{"formula": "amorphous oxide of Ga and Zn in the atomic ratio 5:1", "case": "O atom (bonded to 3 Ga; 3.74 Å from the defect) at interstitial H (charge -1; as H on metal; nearest metals Ga at 1.6 Å, Ga at 2.7 Å, Ga at 3.2 Å, Ga at 3.2 Å and Zn at 3.4 Å)", "xc": "r2SCAN", "remark": "such values missed their lab check; a learned potential made the glass; usually not the lowest form at this charge; includes a lasting rearrangement of the glass", "quadrupole coupling C_Q of ¹⁷O [MHz]": 5.27, "field-gradient asymmetry η": 0.30}
{"formula": "baddeleyite (O2Zr)", "case": "C_O-C_O associate, 0 charge state, on two oxygen sites, the first with 4 zirconium neighbors at 2.15–2.27 Å, the second with 3 at 2.05–2.16 Å", "xc": "r2SCAN", "remark": "such values missed their lab check", "initial-state O 1s binding-energy shift from the perfect crystal (one atom 3.4 Å from the defect's centre) [eV]": -0.04, "initial-state O 1s binding-energy shift from the perfect crystal (one atom 3.5 Å from the defect's centre) [eV]": 0.12, "initial-state O 1s binding-energy shift from the perfect crystal (one atom 4.1 Å from the defect's centre) [eV]": 0.16}
{"formula": "HfO2/SiO2/strained-Si0.75Ge0.25(001) stack (Si in-plane lattice parameter)", "case": "O atom (bonded to 2 Si at 1.62 to 1.64 Å with an angle of 132°; 4.2 Å from the defect's centre; 0.9 Å into the amorphous SiO2 from the Si0.75Ge0.25/SiO2 interface at the channel's upper face) at a Si vacancy with added 2 H (charge 0; 2.5 Å into the Si0.75Ge0.25 from the Si0.75Ge0.25/SiO2 interface at the channel's upper face) in a stack", "xc": "HSE06 ΔSCF", "remark": "atoms' shifts narrowly missed their lab check; one small model of the interface; the alloy is an ordered stand-in", "core-level O 1s binding-energy shift (relative to the same atom without the defect) [eV]": 0.00}
{"formula": "ordered In0.25Al0.75P", "sg": "P-43m", "case": "point defect La_Al, chemically ordered alloy", "xc": "HSE06", "distance from the La atom to its nearest neighbour, P (charge +1) [Å]": 2.75, "displacement of the La atom from the lattice site (charge +1) [Å]": 0.41, "distance from the La atom to its nearest neighbour, P (charge 0) [Å]": 2.77, "displacement of the La atom from the lattice site (charge 0) [Å]": 0.07}